Calculated properties

1. antipolar orthorhombic (Pbca) HfO2 with Sn on 3.12% of the cation sites, stress-free, one quasi-random Hf31SnO64 cell: r2SCAN meta-GGA (remark: not checked against measurements) shortest edge of the pseudocubic cell 5.006 Å, middle edge of the pseudocubic cell 5.062 Å, longest edge of the pseudocubic cell 5.228 Å
2. bare Ir(111), reaction CoCp(CO)2 → Co(C5H5)(CO)* + CO* (dissociative adsorption), 1.02 nm² cell: RPBE//r2SCAN+rVV10 (remark: not checked against measurements; other bonds change too) reaction energy (from the separated reactants to the product) -2.17 eV